First-principles data

At the GGA-PBEsol level, FePtNi [I4mm] (+0.8% biaxial strain parallel to (110)) (remark: without LO-TO splitting) shows a highest optical phonon frequency at Γ of 281 1/cm.
At the r²SCAN level, Be4Se3S [Amm2] (remark: without LO-TO splitting) shows a highest optical phonon frequency at Γ of 579 1/cm.
According to GGA-PBEsol, GaAl3N4 [C2/m] (at 12 GPa) (remark: without LO-TO splitting) has a highest optical phonon frequency at Γ of 758 1/cm.
At the GAM level, K$_{2}$CsOBr [P4/mmm] (remark: without LO-TO splitting) shows a highest optical phonon frequency at Γ of 212 1/cm.